DFT results

tetragonal Ir5TiMg2Si2 (P4/mbm) by r2SCAN meta-GGA => intraband plasma frequency 4.09 eV, RMS Fermi velocity 6.39 ×10⁵ m/s, resistivity–mean free path product (ρλ) 19.7 ×10⁻¹⁶ Ω m², min. plasma freq. 1.69 eV, Drude plasma energy (maximum over directions) 6.66 eV, resistivity × MFP along the best axis 7.75 ×10⁻¹⁶ Ω m²
monoclinic Y3EuS6 (P2_1/m) by HSE06 hybrid DFT => calculated bandgap 0.1 eV
orthorhombic Co2Sc6As (Immm) by r2SCAN meta-GGA => first-neighbor distance r(Co–Co) 2.16 Å, shortest Sc–Co distance 2.47 Å, shortest Sc–As distance 2.79 Å
La2TiRh4As3 (P-4m2) by r2SCAN meta-GGA => La 5d projected DOS at the Fermi level (states/eV per La atom) 0.56, La 4f projected DOS at the Fermi level (states/eV per La atom) 0.10, Ti 3d projected DOS at the Fermi level (states/eV per Ti atom) 1.47, Rh 4d projected DOS at the Fermi level (states/eV per Rh atom) 0.52, As 4s projected DOS at the Fermi level (states/eV per As atom) 0.019, As 4p projected DOS at the Fermi level (states/eV per As atom) 0.28
monoclinic Ti4Cr2Ba2O13 (C2/m) by r²SCAN+U => Ba 5p orbital occupancy per atom 5.9, band center ε_5p − E_VBM of occupied Ba states -11.11 eV, Cr 3d orbital occupancy per atom 4.1, band center ε_3d − E_VBM of occupied Cr states -2.20 eV, Ti 3d orbital occupancy per atom 2.0, band center ε_3d − E_VBM of occupied Ti states -3.74 eV
cubic dicopper oxide (Fd-3m) by r²SCAN + spin-orbit coupling => VB split-off energy 0.12 eV, spin splitting of the valence band 0.00 meV, linear spin-splitting coefficient for holes 0.00 eV Å, spin splitting ΔCB 0.00 meV, conduction-band spin-splitting coefficient α 0.00 eV Å
monoclinic Cd3SrLi9 (C2/m) by r2SCAN meta-GGA => net spin moment 0.0 Bohr magnetons per atom
Ca3Ir2Ga4 (C2/m) by r2SCAN meta-GGA => C_abs/V of a small sphere in water (400–700 nm) 20 μm²/μm³, C_abs/V of a small sphere in water (700–1350 nm) 7.1 μm²/μm³
Cu2CoSnSe4 (I-42m) by r2SCAN meta-GGA => Curie-Weiss temperature θCW -138 K
Y2MgAl2 (P4/mbm) by r2SCAN meta-GGA => optical dielectric constant (real part, 633 nm) -3.7, imaginary dielectric function ε2(633 nm) 16
orthorhombic InPd2Sc2 (Immm) by r2SCAN meta-GGA => DOS at the Fermi level 0.57 per eV per atom
C9H16Cl2NO8Pr (P-1) by r²SCAN+rVV10 (remark: 4f levels left out) => slope of Eg versus pressure 35.5 meV/GPa, calculated volumetric deformation potential of the energy gap -0.78 eV, calculated V(∂Eg^dir/∂V) -0.68 eV, inverse volume compressibility 21.9 GPa
hexagonal Rh2SbTe (P-6m2) by r2SCAN meta-GGA => DOS at the Fermi level 0.52 per eV per atom
rhombohedral Zn9Pd2Sc (R-3m) by r2SCAN meta-GGA => reflectivity for light of wavelength 450 nm 55 %, reflectivity for light of wavelength 550 nm 55 %, reflectivity for light of wavelength 633 nm 57 %, reflectivity for light of wavelength 650 nm 58 %
Ti5Ga2Sb2 (Cmce) by r2SCAN meta-GGA => calculated band gap in the presence of spin-orbit coupling 0.00 eV
NiAs-type vanadium monophosphide (P6_3/mmc) by r2SCAN meta-GGA => mean atomic spin moment of vanadium including its induced spin density 1.15 μB